DFT results

compound; case; functional; remark; result
threefold-coordinated Ge atom with one dangling bond and three Ge neighbours, near the interface between GeO2 and Ge(001); 0.9 Å into the Ge from interface 1, total charge +1, reaction: Ge-H → bare Ge + H in a nearby bond; DFT-HSE06; "one path at one site in one model; a carrier stays in the bands, so the reacting atoms have another charge; not checked against measurements"; "forward barrier height 2.03 eV; activation energy of the reverse reaction 0.71 eV; reaction energy ΔEr (EFS − EIS) 1.31 eV"
V_O near the interfaces of SiO2 on polar-terminated GaN; 1.1 Å into the amorphous SiO2 from interface 2, the N face, (000-1), of GaN against SiO2, total charge 0, reaction: Si-Si + H2O → Si-OH + H-Si; DFT-HSE06; "one path at one site in one model; the bonds that change differ from those named; not checked against measurements"; "forward barrier height 2.12 eV; activation energy of the reverse reaction 1.74 eV; reaction energy ΔEr (EFS − EIS) 0.37 eV"
Si dangling bond back-bonded to three C atoms near the SiO2/4H-SiC(11-20) interface; 0.8 Å into the 4H-SiC from interface 1, total charge 0, reaction: Si-H + H2O → Si-OH + H2; DFT-HSE06; "one path at one site in one model; more than one step, with one saddle converged; the reactants have a lower arrangement; not checked against measurements"; forward barrier height 1.57 eV
V_O near the Al2O3/Ge(001) interface; 6.0 Å into the amorphous Al2O3 from interface 1, the upper (001) face of Ge against Al2O3, total charge +1, reaction: H in the O vacancy → the vacancy + H on a nearby anion; DFT-r2SCAN; "one path at one site in one model; a route with other bond changes is lower; not checked against measurements"; "forward barrier height 3.04 eV; activation energy of the reverse reaction 0.87 eV"
O monovacancy near the interface of Al2O3-capped, In-terminated InP(001); 0.1 Å into the amorphous Al2O3 from interface 1, the upper cation-terminated (001) face of InP against Al2O3, total charge +2, reaction: H in the O vacancy + H on a nearby anion → the vacancy + H2; DFT-HSE06; "one path at one site in one model; the reactants have a lower arrangement; not checked against measurements"; "forward barrier height 2.42 eV; reaction energy ΔEr (EFS − EIS) 1.60 eV"
threefold-coordinated Ge atom with one dangling bond and three Ge neighbours, near the interface between HfO2 and Ge(001); 0.6 Å into the Ge from interface 1, the upper (001) face of Ge against HfO2, total charge 0, reaction: Ge-H → H in one of that atom's back bonds; DFT-HSE06; "one path at one site in one model; the bonds that change differ from those named; the reactants have a lower arrangement; not checked against measurements"; "forward barrier height 0.42 eV; reaction energy ΔEr (EFS − EIS) 0.28 eV"
a Si dangling bond (backed by two Si and one O) near the interface of HfSiO4 on Si(001); 0.7 Å into the Si from interface 1, the upper (001) face of Si against HfSiO4, total charge 0, reaction: Si• + H2O → Si-OH + H; LC-ωPBE; "one path at one site in one model; the start was held apart, and is no minimum; the released atom ends up bonded, not free; more than one step, with one saddle converged; the path dips below its start; not checked against measurements"; forward barrier height 0.10 eV
intact Ga-O bond near the interface of amorphous SiO2 on (-201) β-Ga2O3; 0.0 Å into the β-Ga2O3 from interface 1, total charge 0, reaction: Ga-O + HF → Ga-F + H-O; r²SCAN+rVV10; "one path at one site in one model; a route with other bond changes is lower; may include a change elsewhere in the stack; not checked against measurements"; "forward barrier height 1.07 eV; activation energy of the reverse reaction 0.96 eV"